Calculated properties

We ran r²SCAN with half a core hole on an O atom (neighbours Zn at 1.97 Å (which has 5 O), In at 2.06 Å (5 O), In at 2.06 Å (5 O)) in a-InGaZnO₄ (low density, 5.24 g/cc) (defect-free, melt-quenched sample 2, broadened by 1 eV, energy scale aligned to the experimental peak of ZnO) (remark: not checked against measurements; a learned potential made the glass) and found that its O K-edge absorption cross section at the 1st of 5 peaks is 0.81 Mb, its peak absorption cross section at the oxygen K edge (2nd peak out of 5) is 0.89 Mb, its maximum cross-section of the 3rd of 5 peaks in the O K-edge absorption spectrum is 0.84 Mb, its photoabsorption cross-section σ at O K-edge peak 4 of 5 is 0.44 Mb and its photoabsorption cross-section σ at O K-edge peak 5 of 5 is 0.45 Mb.